Computed values

[r2SCAN] gallium monophosphide, Ga vacancy defect (VGa) (remark: v_Ga can rearrange into a lower defect): (0/-) defect level above the top of the valence band = 0.36 eV, (-/2-) defect level above the top of the valence band = 0.61 eV, (2-/3-) defect level above the top of the valence band = 0.89 eV
[r2SCAN with HSE06 band edges] tetragonal In2P4SnZn in #121, Zn antisite on the In site (ZnIn): (0/-) defect level above the top of the valence band = 0.03 eV, (0/-) defect level below the bottom of the conduction band = 1.42 eV